[GGA-PBEsol] ordered PbS0.75Se0.25 (space group No. 11): calculated band gap = 0.18 eV
[GGA-PBEsol] ordered Ga0.5Al0.5As (space group No. 8), neutral vacant Al site, periodic cell with 40 atoms: density of states within about 0.4 eV of the Fermi level = 0.425 states/eV per atom
[SG4] La4InGa2 (space group No. 166), Mg-on-In substitution, 1 of 4 replaced: density of states within about 0.4 eV of the Fermi level = 0.973 states/eV per atom
[PBEsol+DMFT] CuC4N6 (space group P42/mnm): largest lasting moment of a d shell in the paramagnet = 0.744 μB, largest instantaneous moment of a d shell = 0.895 μB
[r2SCAN+rVV10] LaNiRuGe2 (space group No. 119), (100) facet, 10.2-Å-thick slab: surface energy = 1.72 J/m²
[r2SCAN+SOC] RuNi3Si4 (space group No. 146), Ge-on-Si substitution (next to 6 Ni, 1 Ru and 6 Si), 1 of 16 replaced (remark: doubtful: it includes the strain energy of another functional's geometry): substitution energy = 0.74 eV
[SG4] MgCd2Y4Ag (space group No. 107): density of states within about 0.4 eV of the Fermi level = 0.939 states/eV per atom
[HSE] Ba2HgAsSb (space group No. 2), neutral vacant Ba site (8-fold site), periodic cell with 30 atoms: calculated widest gap near the Fermi level = 0.686 eV, calculated gap between filled and empty levels = 0.000 eV
[GGA-PBEsol] MnPt3Al2 (space group No. 123), Ni-on-Pt substitution (next to 8 Al and 4 Pt), 1 of 12 replaced: substitution energy = 0.64 eV
[HLE17] BeZnS2 (space group No. 31), (010) facet, 14.5-Å-thick slab: calculated band gap = 4.15 eV
[r²SCAN] Cs5CuBi2 (space group No. 166), (11-20) facet, 9.7-Å-thick slab: electron affinity = 1.91 eV
[MACE-MPA-0 (machine-learned potential)] ZrTa2C3 (space group No. 71), neutral vacant Zr site, 30-atom host supercell, chemical potentials taken from the elemental phases: formation energy = 5.26 eV